First-principles data

bare silicon (001) wafer surface, 2×1 reconstructed, reaction SiH2Br2(g) → SiH2Br* + Br* (dissociative adsorption; the two halves go to the two atoms of one dimer) at whichever two nearby dimer atoms give the lowest path (bare Si and bare Si), slab model with a 2.36 nm² lateral cell by transition-state theory on RPBE//r2SCAN+rVV10 (remark: r2SCAN+rVV10 missed its lab check on barriers) => log10 of the rate of crossing the barrier in s⁻¹ (from the gas at 1 Torr, per free site, 400 °C) -0.5, log10 of the rate of crossing the barrier in s⁻¹ (from the gas at 1 Torr, per free site, 600 °C) -0.2, log10 of the rate of crossing the barrier in s⁻¹ (from the gas at 1 Torr, per free site, 800 °C) 0.1, log10 of the rate of crossing the barrier in s⁻¹ (from the gas at 1 Torr, per free site, 1000 °C) 0.3
OH-terminated α-cristobalite SiO₂(101), 4.9 single SiOH/nm², reaction O-AlMe2* + NH3 → O-AlMe(NH2)* + CH4 (co-reactant's ligand exchange; following O-H* + AlMe3 → O-AlMe2* + CH4; the grafted Al is bonded to one O and one OH of the surface), slab model with a 1.63 nm² lateral cell by transition-state theory on RPBE//r2SCAN+rVV10 (remark: r2SCAN+rVV10 missed its lab check on barriers) => log10 of the rate of crossing the barrier in s⁻¹ (from the gas at 1 Torr, per free site, 300 °C) 0.7, log10 of the rate of crossing the barrier in s⁻¹ (from the gas at 1 Torr, per free site, 400 °C) 1.0, log10 of the rate constant of crossing the barrier in s⁻¹ (from the adsorbed state, 100 °C) -0.8, log10 of the rate constant of crossing the barrier in s⁻¹ (from the adsorbed state, 200 °C) 1.8, log10 of the rate constant of crossing the barrier in s⁻¹ (from the adsorbed state, 300 °C) 3.5, log10 of the rate constant of crossing the barrier in s⁻¹ (from the adsorbed state, 400 °C) 4.6
bare silicon (001) wafer surface, 2×1 reconstructed, reaction H2O(g) → OH* + H* (dissociative adsorption) at the two atoms of one dimer (bare Ge and bare Ge), slab model with a 2.36 nm² lateral cell by transition-state theory on r2SCAN+rVV10 (remark: this method missed its lab check on barriers) => log10 of the rate of crossing the barrier in s⁻¹ (from the gas at 1 Torr, per free site, 400 °C) 1.7, log10 of the rate of crossing the barrier in s⁻¹ (from the gas at 1 Torr, per free site, 600 °C) 1.8, log10 of the rate of crossing the barrier in s⁻¹ (from the gas at 1 Torr, per free site, 800 °C) 2.0, log10 of the rate of crossing the barrier in s⁻¹ (from the gas at 1 Torr, per free site, 1000 °C) 2.1